Computed values

At the DD-RSH-CAM level, interstitial Pd in Mg3CdTe4 in P-43m (an ordered alloy) shows a minimum Pd–Te interatomic distance in charge state +1 of 2.68 angstrom.